First-principles data

DFT (r2SCAN) run on YbPdPb [P-62m], (11-20) surface, ending in 2 Pb over 3 Pd finished: work function = 3.95 eV
DFT (r2SCAN) run on (111) strontium surface [Fm-3m], Sr termination above Sr finished: work function = 2.75 eV [experimental value: Sr (fcc, Fm-3m): work function = 2.59 eV]
DFT (r2SCAN) run on (10-10) TiTa₂AlC₂ surface [P6₃/mmc], 0.5 Al (out of TiAl) termination above Ta (out of TaC), C (out of TaC), TiAl₀.₅ (out of TiAl) and TaC finished: tensile surface stress averaged over directions = 1.8 N/m
DFT (r2SCAN) run on BaSr₂F₆ [I4/mmm], hole trapped by its own lattice distortion finished: trapping energy = 1.76 eV, level above valence band = 4.50 eV, distortion energy = 2.74 eV
DFT (r2SCAN) run on (100) C15 Laves phase BaPt₂ surface, half a layer of Pt termination above Ba finished: surface energy = 0.94 J/m²
hybrid DFT (HSE06) run on (110) KDy(CO₃)₂ surface [C2/c], O termination above K, from the bulk band edges (remark: 4f levels left out) finished: ionization potential = 8.02 eV
hybrid DFT (HSE06) run on 4H-zinc sulfide, Fe on the Zn site, on the 2a site, fractional coordinates 0, 0, 0 finished: emission width at 300 K (electron capture at charge +1) = 0.34 eV
r2SCAN+rVV10 with HSE06 band edges run on HgCd₂Se₃ [Cc] finished: p type limit above valence band = -0.13 eV, n type limit below conduction band = -0.64 eV
r2SCAN+rVV10 run on (001) AgCu₂SbTe₄ surface [I-42m], 2 Te termination above 2 Cu finished: work function = 5.12 eV
r2SCAN+rVV10 with HSE06 band edges run on gallium(II) sulfide [R-3m], As on the S site finished: transition level above valence band (0/-1) = 0.38 eV, transition level below conduction band (0/-1) = 2.04 eV
r2SCAN+rVV10 run on (10-2) ammonium metaarsenite surface [P2₁/c], H termination above N, from the bulk band edges finished: electron affinity = 0.86 eV
hybrid DFT (HSE06) run on C₈H₇Co₂O₆P [Cc] finished: calculated layer band gap = 3.91 eV
r2SCAN+rVV10 run on (010) ScInTe₃ surface [Cmc2₁], Te termination above Te and In, from the bulk band edges finished: ionization potential = 5.36 eV
hybrid DFT (HSE06) run on Cu₂SiSe₁.₅S₁.₅ [Cc], random solid solution finished: calculated band gap = 1.88 eV
r2SCAN+U run on (11-1) Cu₃TiO₄ surface [P2/m], O termination above O and Cu₃Ti finished: outer atoms move out from slab middle (O) = -0.16 Å
DFT (r2SCAN) run on (0001) GdTi₆Sn₄ surface [R-3m], GdSn₂ termination above 3 Ti finished: work function = 3.73 eV